Calculated properties

## monoclinic hafnium(IV) oxide, Sn–vacancy defect pair (SnHf–VO), O sublattice position coordinated by 3 Hf atoms, mean separation 2.08 Å, total spin magnetization 1 μB (charge state -1), 0 μB (charge state -2)
DFT-HSE06 results
remark: the host also self-traps holes; such values missed their lab check
emission bandwidth at 0 K for hole capture by a center of charge -2: 0.46 eV

## elemental silicon, interstitial Nb (Nb_i), total spin moment of 2 μB in the +1 charge state and 1 μB in the 0 charge state
HISS results
remark: such values missed their lab check
emission bandwidth at 0 K for electron capture by a center of charge +1: 0.11 eV
emission bandwidth at 0 K for hole capture by a center of charge 0: 0.11 eV